Compound  System  Functional  Remark  ⁷¹Ga quadrupolar coupling constant C_Q [MHz]
amorphous multicomponent oxide with In, Ga and Zn cations in a mole ratio of 1:4:1  Ga atom (bonded to 4 O at 1.81 to 1.89 Å) (the 2nd highest in coupling of 4 such), quenched structure 3, no defects  r2SCAN with semicore states  such values missed their lab check; a learned potential made the glass  22.9
amorphous indium gallium oxide with an atomic In:Ga ratio of 1:5  Ga atom (bonded to 4 O; 3.05 Å from the defect) at interstitial H (charge -1; as H on metal; nearest metals Ga at 1.6 Å, Ga at 1.9 Å, Ga at 2.6 Å, Ga at 2.9 Å and Ga at 3.0 Å)  LAK on r2SCAN geometries  such values missed their lab check; a learned potential made the glass; usually not the lowest form at this charge  17.0